(V_N + O) near the interface of polar-oriented Al<sub>0.25</sub>Ga<sub>0.75</sub>N with overlying Si<sub>3</sub>N<sub>4</sub>, Si<sub>3</sub>N<sub>4</sub>/Al<sub>0.25</sub>Ga<sub>0.75</sub>N interface #2 (N-polar, (000-1)), 1.4 Å on the amorphous Si<sub>3</sub>N<sub>4</sub> side
functional: HSE06
remark: one site in one model; this method missed its lab check
Fermi level position above the Al<sub>0.25</sub>Ga<sub>0.75</sub>N VBM where the stable charge state changes between +1 and -1: 3.21 eV

N vacancy near the interface of a SiO<sub>2</sub> layer on the polar faces of Al<sub>0.25</sub>Ga<sub>0.75</sub>N, 0.7 Å into the Al0.25Ga0.75N from interface 2, the N face, (000-1), of Al0.25Ga0.75N against SiO2, at a site bonded to 1 Al + 2 Ga + 1 Si
functional: r2SCAN
remark: one site in one model; one charge is only metastable; the defect moves or rebonds away from this site; the same calculation in HSE06 missed its lab check
Fermi level position above the Al<sub>0.25</sub>Ga<sub>0.75</sub>N VBM where the stable charge state changes between +1 and 0: 2.99 eV
Fermi level position above the Al<sub>0.25</sub>Ga<sub>0.75</sub>N VBM where the stable charge state changes between 0 and -1: 3.33 eV

N-on-O substitution close to the Al<sub>2</sub>O<sub>3</sub>/Al<sub>0.25</sub>Ga<sub>0.75</sub>N(0001) heterointerface, Al<sub>2</sub>O<sub>3</sub>/Al<sub>0.25</sub>Ga<sub>0.75</sub>N interface #1 (Ga-polar, (0001)), 4.7 Å on the amorphous Al<sub>2</sub>O<sub>3</sub> side, bonded to 3 Al
functional: r2SCAN
remark: one site in one model; one charge is only metastable; the glass itself may hold the carrier; includes a wider rearrangement of the stack; the same calculation in HSE06 missed its lab check
Fermi level position above the Al<sub>0.25</sub>Ga<sub>0.75</sub>N VBM where the stable charge state changes between +1 and 0: -0.13 eV